## third transition state in the aqueous cleavage of the Ti-O bond of TiF3-OSi(OH)3 (a cluster model of a silicate of Ti) by HF with H3O⁺, 3 further explicit waters, etchant at 1 mol/L, its parts already together, a path on which the metal first binds the new group; at this point: Ti-O breaks
B3LYP-D4/C-PCM results
Ti–O distance to the leaving group: 3.230 angstrom
magnitude of the imaginary vibrational frequency: 43 1/cm

## monoclinic HfO2 (P21/c), Y on Hf's site next to interstitial H, in its lowest form at each charge
HSEsol results
remark: the pair may not be bound; not checked against measurements
trap level E<sub>t</sub> − E<sub>v</sub> (0/2-): 4.35 eV
linear pressure coefficient of ε(0/-2) − E<sub>VBM</sub>: 21 meV/GPa
pressure coefficient of E<sub>C</sub> − ε(0/-2): -9 meV/GPa

## Ge, complex of substitutional Al and a F interstitial defect (Al<sub>Ge</sub>–F<sub>i</sub>), at the measured lattice, charge -2, C3v symmetry, local vibrational mode: the highest of 2, mainly a stretch of Al-F
r²SCAN results
harmonic vibrational wavenumber: 515 1/cm
harmonic vibrational frequency (64-site supercell, single k-point): 539 1/cm

## α-Al<sub>2</sub>O<sub>3</sub>, complex of substitutional Ge on the Al site and substitutional Zr on the Al site (Ge<sub>Al</sub>–Zr<sub>Al</sub>), charge -1, spin 1/2, about C3 symmetry, nucleus: O with 4 Al at 1.86 to 1.98 Å, 3.03 Å from the atom with the most spin, mean of 3 alike
HSE results
isotropic ¹⁷O hyperfine constant A<sub>iso</sub>: -18.4 MHz
anisotropic part b of the ¹⁷O hyperfine interaction (A∥ = a<sub>iso</sub> + 2b): -2.25 MHz
C<sub>Q</sub>(¹⁷O): 2.25 MHz
asymmetry of the EFG tensor: 0.42
integrated spin magnetization in the atom's Voronoi volume: 0.027 electrons
s-projected spin magnetization within the atom's PAW sphere: 0.002 electrons

## β-Ga2O3 (C2/m), Cl on O's site next to Li on Ga's site, charge 0, spin 1/2, on the Ga site with 4 O at a mean 1.84 Å and the O site with 3 Ga at a mean 1.91 Å, about C1 symmetry, nucleus: O with 1 Li at 1.88 Å and 2 Ga at 1.89 to 2.00 Å, with the most spin
HSE results
smallest-magnitude principal value of the ¹⁷O hyperfine tensor: 61.8 MHz
¹⁷O A-tensor eigenvalue of intermediate magnitude: 64.4 MHz
principal component of A(¹⁷O) with the largest absolute value: -306 MHz
A<sub>iso</sub>^core(¹⁷O): 105 MHz

## extra O atom at an interstitial site near the amorphous ZrO<sub>2</sub>/amorphous Al<sub>2</sub>O<sub>3</sub> interface, 0.2 Å from interface 2 inside amorphous Al<sub>2</sub>O<sub>3</sub>, coordinated by 1 Al + 1 O + 2 Zr in the 0 charge state and by 2 Al + 1 Zr in the -2 state
HISS results
remark: one site in one model; shallow levels aren't counted; the defect moves or rebonds away from this site; its depth differs with its charge
stable charge state at the VBM of amorphous ZrO<sub>2</sub>: 0.00 e
equilibrium charge state at E<sub>F</sub> = E<sub>C</sub> in a-ZrO<sub>2</sub>: -2 e

## wurtzite Al<sub>0.67</sub>Sc<sub>0.33</sub>N(0001) thin-film capacitor with its top and bottom Mo(110) electrodes shorted together, 8 cation planes thick, ordered alloy with zigzag chains of the rarer cation, bcc Mo strained to fit the film, abrupt single-domain model, with 1/3 H added for each outermost cation at its top interface, polarized away from the top interface, planes counted from the interface that the polarization points away from
r²SCAN+rVV10 results
remark: not checked against measurements
average Bader charge of the cations in cation plane 7: 2.22 e
average Bader charge of the cations in cation plane 8: 2.04 e

## a shorted capacitor of polar (Pca21) Hf0.5Zr0.5O2 (001) between Ti-ended TiN(111) electrodes, 8 cation planes thick, ordered alloy, rock-salt TiN strained to fit the film, abrupt single-domain model, polarization counted from cubic fluorite, with 1/2 N added for each outermost cation at its top interface, polarized toward the top interface
PBEsol on r²SCAN+rVV10 geometries results
remark: not checked against measurements; a band edge is near the Fermi level in r2SCAN+rVV10, so carriers may spill into the film; electrons in the film probably pin an interface's barrier; the reference film became distorted at an interface
n-type Schottky barrier shift at the top interface with respect to the stoichiometric case: -0.07 eV

## Ag-substituted Ti<sub>5</sub>Si<sub>3</sub>(0001) (one Si replaced in the terminating Si/Ti plane), relaxed Ag position: off-site
r²SCAN+rVV10 on rescaled rev-vdW-DF2 geometries results
remark: the same calculation in rev-vdW-DF2 missed its lab check on pure metals; the slab may have a lower magnetic state
formation energy of substitutional Ag on the Si site (referenced to the elemental solids): 2.09 eV
energy of segregation from the corresponding site 5.1 Å deep to this site (negative if favorable): -0.88 eV

## lone Zn ad-atom on Al(111)
GGA-PBEsol results
remark: the same calculation in r2SCAN+rVV10 missed its lab check on metal adatoms
adsorption energy relative to the free atom (negative = bound): -0.962 eV

## magnesium- and hafnium-codoped wurtzite GaN, with 8.33% and 8.33% of cation sites occupied, respectively, uniform switching path through layered-hexagonal, (0001) film, ε<sub>biax</sub> = +2%, one quasirandom Ga<sub>40</sub>Mg<sub>4</sub>Hf<sub>4</sub>N<sub>48</sub> cell
HSE06 on r²SCAN+rVV10 geometries results
calculated energy gap (at the transition state): 2.7 eV

## hexagonal La<sub>2</sub>O<sub>3</sub>, substitutional N on the O site (N<sub>O</sub>), N↑ − N↓ equivalent to 0 μB at q = +7 and 1 μB at q = +6, higher-lying local minimum at q = +6
DD-r²SCAN results
remark: it has rearranged away from the named sites; one charge is never the lowest (negative U); an unsure charge correction; such values missed their lab check
photon energy of vertical emission on electron capture at charge +7, if radiative: 0.72 eV
vertical photoionization energy for electron emission from charge state +6: 3.13 eV

## bare bixbyite Y2O3(111), ligand transfer O* + SiF4 → O-SiF3* + F*, which hands F to a top Y atom (originally bonded to 5 O), 1.94 nm² cell
r²SCAN+rVV10 results
remark: not checked against measurements; the barrier may be largely the molecule's release from another site; the ligand ends on another atom
activation energy from the adsorbed state: 0.32 eV
apparent activation barrier relative to the separated reactants: -2.14 eV
reverse reaction barrier: 0.73 eV

## extra O atom at an interstitial site near the amorphous HfO<sub>2</sub>/amorphous Al<sub>2</sub>O<sub>3</sub> interface, at a depth of 4.4 Å in amorphous HfO<sub>2</sub> from interface 2, bonded to 1 Hf + 2 O for q = +2 and to 3 Hf for q = -2
HSE results
remark: one site in one model
net spin moment, q = +1: 1 μ_B
length of the shortest bond formed by the O atom, with O, in the +1 charge state: 1.325 angstrom
atomic charge of O in the intrinsic atomic orbital basis, charge state +1: -0.13 e
largest atomic Hirshfeld spin population, on O, charge state +1: 0.52 μ_B

## low quartz (SiO<sub>2</sub>), F interstitial defect (F<sub>i</sub>), N↑ − N↓ equivalent to 0 μB at q = +1 and 1 μB at q = 0, higher-lying local minimum at q = +1
DD-r²SCAN results
remark: the same atoms are lower as another defect
trap level E<sub>t</sub> − E<sub>v</sub> (+/0): 1.91 eV
trap depth E<sub>c</sub> − E<sub>t</sub> (+/0): 8.67 eV

## amorphous In-Ga-Zn oxide (In:Ga:Zn = 2:1:2), O atom (of a hydroxyl; neighbours Zn at 2.07 Å (which has 4 O), In at 2.27 Å (6 O), In at 2.37 Å (6 O); H at 0.970 Å; 0.97 Å from the defect) at interstitial H (charge +1; as a hydroxyl; nearest metals Zn at 2.4 Å, In at 2.7 Å, In at 2.7 Å, In at 2.8 Å and Zn at 2.9 Å)
LAK on r²SCAN geometries results
remark: such values missed their lab check; a learned potential made the glass
oxygen-17 quadrupolar coupling C_Q: -6.30 MHz
asymmetry η<sub>Q</sub> of the quadrupole coupling tensor: 0.37